formula & symmetry & case & functional & remark & result \\
\hline
YNaP4O12 & C2/c & - & r²SCAN+rVV10 & - & ρ 3.25 g cm⁻³; signed distance to the hull of all other phases (positive above) 20 meV/atom; E_coh 5.66 eV per atom \\
BaLaSn & I4/mmm & - & GGA-PBEsol & - & net magnetic moment μ 0.00 Bohr magnetons per atom \\
wurtz-kesterite SnZnLi2Se4 & - & - & r²SCAN & - & κ_ph,a (300 K, r2SCAN BTE) 5.54 W m⁻¹ K⁻¹; κ_lat,b (300 K, BTE, r2SCAN) 4.88 W m⁻¹ K⁻¹; κ_L along c at 300 K (r2SCAN-BTE) 5.03 W m⁻¹ K⁻¹; r2SCAN BTE mean free path Λ_50 at 50% thermal conductivity accumulation at 300 K 93.8 nm; directionally averaged lattice thermal conductivity κ_l at 300 K for a monoisotopic composition (Peierls–Boltzmann equation, r2SCAN) 5.10 W m⁻¹ K⁻¹; 4ph share of heat-carrying phonon scattering at T = 300 K in r2SCAN 14 % \\
Ti4CuO2 & Cmcm & - & isotropic Eliashberg theory in r²SCAN & - & r2SCAN superconducting transition temperature from isotropic Eliashberg theory 3.5 K \\
CsV3O6(SeO3)2 & P63 & - & r²SCAN+U & - & bulk modulus B 40 GPa \\
diamond cubic silicon & Fd-3m & - & a photodiode's simulation (drift-diffusion, with HSE06's gap and carriers and r²SCAN's spectrum) & for evenly absorbed light, since the calculation absorbs none & photodiode 3 dB bandwidth 98.73 GHz; photodiode saturation current density 36078.5 A/cm² \\
BeSiSb2 & I-42d & - & HSE & - & calculated minimum direct energy gap 1.35 eV \\
Ca2SrSi2As4 & C2/c & - & r²SCAN & - & E_form -0.98 eV per atom \\
τ-MnAl & P4/mmm & (100) surface & r²SCAN & - & work function Φ 4.10 eV \\
CuScSi & Pnma & - & r²SCAN & - & resistivity ρ at 300 K 49.5 μΩ·cm \\
elpasolite ScNaK2F6 & - & - & r²SCAN & - & E_form -3.59 eV per atom \\
cubic antiperovskite K3OI & - & - & HSE & - & calculated minimum direct energy gap 2.30 eV \\
foordite tin niobate & - & - & Boltzmann equation in r²SCAN & - & wave-like tunneling fraction of the lattice thermal conductivity at 300 K from the Boltzmann transport equation with r2SCAN 23.63 %; mean phonon Γ/ω at 300 K (r2SCAN BTE) 4.24 %; isotropic average of the lattice thermal conductivity at 300 K at the r2SCAN level 2.48 W m⁻¹ K⁻¹ \\
Cd2HgS3 & Cmc2_1 & temperature: 300, bands: hse06, carriers: holes, doping: 19 & strained cells' stresses (r²SCAN+rVV10) & - & longitudinal (P-wave) modulus fed into AMSET 82 GPa \\
TiSc4N5 & I4/m & - & anisotropic Eliashberg theory in PBEsol & - & anisotropic Eliashberg T_c 0.1 K \\
ZnHg3S4 & P-43m & (1 0 0) facet & r²SCAN+rVV10 & - & specific surface energy 0.35 J/m² \\